Simulation summary

compound & symmetry & functional & incompressibility [GPa] \\
\hline
tetragonal Y4Pt3Pd & P4/mmm, no. 123 & HSE06 & 111 \\
trigonal Ti3VAl2N2 & P3m1, no. 156 & PET-MAD-S 1.6 (machine-learned potential) & 140 \\
monoclinic PbSnSTe & P21/m, no. 11 & PET-MAD-S 1.6 (machine-learned potential) & 23 \\
monoclinic Ag2Pd2Ni & P2/m, no. 10 & SevenNet-0 (machine-learned potential) & 128 \\